Computed values

r²SCAN+rVV10, from the elastic constants gives tetragonal cadmium diarsenide (space group I4₁22) a longitudinal sound speed of a polycrystal of 3.63 km/s, a shear sound speed of a polycrystal of 1.94 km/s and a Debye temperature from the elastic constants of 216 K.
DFT-r2SCAN gives rhombohedral chromium borate (space group R3̄c) a shear modulus of 125 GPa and a Young's modulus of 314 GPa.
r²SCAN+U gives monoclinic Nb₂NiMg₂O₈ (space group C2/c) a free path beyond which half of the heat is carried at 300 K by the Boltzmann equation in r2SCAN+U of 34.5 nm and a share of the heat-carrying phonons' scattering that is by four-phonon collisions at 300 K by the Boltzmann equation in r2SCAN+U of 6.0 %.
the Bethe-Salpeter equation for an X-ray absorption spectrum (on r²SCAN's bands) gives PNF2 (space group Cmc21) a cross-section at the first peak of the N K edge by the Bethe-Salpeter equation of 3.93 Mb.